First-principles data

A Ge-for-Si substitution next to a B-for-C substitution in 4H-silicon carbide (4H polytype, charge 0, spin 1/2, on the hexagonal site of Si and the quasi-cubic site of C, about C1 symmetry, nucleus: Si with 3 C at 1.89 to 1.90 Å and 1 B at 1.91 Å, 1.91 Å from the atom with the most spin, mean of 2 alike) was studied in r2SCAN on HSE06 geometries, where its net spin within the atom's Voronoi cell equals 0.000 electrons.
Within LAK on r2SCAN geometries, an O atom (bonded to 1 In and 3 Zn; 2.83 Å from the defect) at an O vacancy holding one H (charge +1; as H on metal; the missing O was bonded to 2 In and 2 Zn; nearest metals Zn at 1.9 Å, Zn at 2.2 Å, In at 2.4 Å, In at 2.4 Å and Zn at 3.1 Å) in a-InZnO (In:Zn = 1:3) (remark: such values missed their lab check; a learned potential made the glass) is found to have a nuclear quadrupole coupling constant C_Q of ¹⁷O of 1.62 MHz.
Within r2SCAN+rVV10, polar Pca2₁ ZrO2 containing Zn on 3.12% of cation sites together with compensating O-site vacancies on 1.56% of O sites ((001) epitaxial film, +2% biaxial strain, alloy modeled by one Zr31ZnO63 SQS) (remark: not checked against measurements) is found to have a lattice constant a of 5.369 angstrom, a cell length b of 5.160 angstrom and a unit-cell edge c of 5.037 angstrom.
Within r2SCAN meta-GGA, an O atom (bonded to 3 In; 3.68 Å from the defect) at interstitial H (charge +1; as a hydroxyl; nearest metals Zn at 2.5 Å, Zn at 2.5 Å, Zn at 2.7 Å, Zn at 2.7 Å and In at 2.8 Å) in a-InZnO (In:Zn = 1:2) (remark: such values missed their lab check; a learned potential made the glass; the sign means little, as η is near 1) is found to have a nuclear quadrupole coupling constant C_Q of ¹⁷O of -5.57 MHz and a quadrupolar asymmetry of 0.91.
the reaction OC(O)CCO* → CC(O)O* + CO* on Ir(100) was studied in harmonic transition-state theory on RPBE//rev-vdW-DF2, where its base-10 logarithm of the forward reaction rate constant in s⁻¹ at 200 °C equals 8.3, its base-10 logarithm of the forward reaction rate constant in s⁻¹ at 300 °C equals 9.1, its base-10 logarithm of the forward reaction rate constant in s⁻¹ at 400 °C equals 9.7 and its common logarithm of the rate constant of the back reaction in s⁻¹ per site, at 300 °C and unit coverages equals -2.1.
Within RPBE//rev-vdW-DF2, the reaction Sc(acac)3* → Sc(CH3C(O)CHC(CH2)O)(acac)2* + H* on Al/Sc-terminated Al3Sc(111) precovered with 6.9 H per nm² (2.03 nm² cell, acac: acetylacetonate) (remark: the search may have missed a lower arrangement of the layer) is found to have an E_TS(covered) − E_TS(clean), both relative to the gas phase of 1.13 eV.
An O atom (bonded to 2 In and 2 Zn; 2.67 Å from the defect) at an O vacancy with one H 2.1 Å away (charge -1; as H on metal; the missing O was bonded to 2 Ga and 1 Zn; the metals nearest to the vacant site are Ga at 1.6 Å, Zn at 1.9 Å, Ga at 1.9 Å, Ga at 2.7 Å and Zn at 3.4 Å) in a-InGaZnO (In:Ga:Zn = 2:1:1) was studied in HSE06 on r2SCAN geometries (remark: such values missed their lab check; a learned potential made the glass; it may ionize in a larger cell; metals trap two of the electrons, and in HSE06 such forms are almost never as stable as charge +1), where its nuclear quadrupole coupling constant C_Q of ¹⁷O equals -3.68 MHz.
Within HSE06 hybrid DFT, a Te-for-As substitution in ordered Ga0.875Al0.125As (F-43m, No. 216) (ordered alloy, 16e site, CN = 4 (Ga), mean bond 2.46 Å) (remark: a further charge may be stable; this method missed its lab check) is found to have an upper limit of the stable charge-state range of 1 e and a lowest thermodynamically stable charge state of 0.00 e.
B2H6 on GaN(0001) where each top Ga atom carries either NH2 (three in four) or NH3 (one in four) (adsorbed without dissociation, 0.95/nm²) was studied in RPBE-D3//r2SCAN+rVV10 (remark: not checked against measurements; the slab has an unscreened polarization field), where its E_ad (negative values indicate attraction to the surface) equals -0.26 eV.
The recoil ejection of SiF2 from the surface of reconstructed amorphous SiO2 surface with free OH, with 5.5 HF/nm² added (SiF2 given 19.89 eV along the outward surface normal as one unit, bound by 2 Si-O bonds, Si 2.10 Å beneath the top atom, 1.45 nm² cell, T = 0 K, one MD run, leaving fragment counted as the kicked atoms and any ligands that stayed on them, without those that detached) was studied in r2SCAN molecular dynamics (remark: a learned potential made the glass), where its kinetic energy associated with the fragment's normal velocity at 7.09 fs equals 17.54 eV, its kinetic energy associated with the fragment's normal velocity at 14.27 fs equals 14.25 eV, its kinetic energy associated with the fragment's normal velocity at 22.92 fs equals 10.62 eV, its kinetic energy associated with the fragment's normal velocity at 32.37 fs equals 7.77 eV, its kinetic energy associated with the fragment's normal velocity at 44.34 fs equals 5.59 eV and its kinetic energy associated with the fragment's normal velocity at 57.84 fs equals 3.86 eV.
the dissociation of adsorbed CH3C(O)CHC(CH2)O to adsorbed CH2C(O)CHC(CH2)O and H on Sc/Si-terminated ScSi(010) (unit cell with c < a < b) was studied in RPBE//rev-vdW-DF2 (remark: not checked against measurements), where its energy of reaction with all species adsorbed separately equals 0.09 eV.
a single Sb adatom at a B step (with a triangular microfacet) of Al(111) was studied in DFT (PBEsol), where its adsorption energy difference between the foot of the step and the terrace (step minus terrace, negative if the step is favored) equals -0.378 eV.
RuHCl3(a) → RuCl3(a) + H(a) on RuAl(110)-Al/Ru was studied in rev-vdW-DF2 (remark: this method missed its lab check), where its energy barrier for the surface reaction from the adsorbed initial state equals 0.33 eV.
Within ωB97M-V//ωB97X-D3(BJ), the gas-phase dissociation TiCl3(dmae) → TiCl3 + dmae (dmae: 2-dimethylaminoethoxo) (remark: not checked against measurements) is found to have a D_0 of 4.23 eV.
Within r2SCAN+rVV10, AlN(0001), with OH on three in four of the top Al atoms and H2O on the rest, after adsorbing 8.0 HF per nm² (1.00 nm² cell) (remark: a rebuilt layer, which a real surface needn't reach; the polar slab has an unscreened field; the starting surface has a lower form) is found to have a q_N from Bader analysis before modification, averaged over surface N that will bond to 1 added H of -2.49 e, a mean Bader charge of surface N bonded to 1 added H, after modification of -2.06 e, an initial mean bond distance to back-bonded Al neighbors, intact bonds, for surface N that takes up 1 added H of 1.883 angstrom and a mean N–Al back-bond length after modification, intact back bonds of surface N bonded to 1 added H of 1.888 angstrom.
a shorted capacitor of wurtzite AlN (0001) between Ni-ended NiSi2(001) electrodes (8 cation planes thick, fluorite-type NiSi2 strained to fit the film, abrupt single-domain model, polarized from bottom to top, with one N vacancy in the outermost layer at the bottom interface, one per 75 Å², neutral cell, planes counted from the interface that the polarization points away from) was studied in r2SCAN+rVV10 (remark: not checked against measurements; an electrode reconstructed), where its defect-induced band shift in cation layer 7 with respect to the Fermi level equals -0.02 eV and its defect-induced band shift in cation layer 8 with respect to the Fermi level equals 0.00 eV.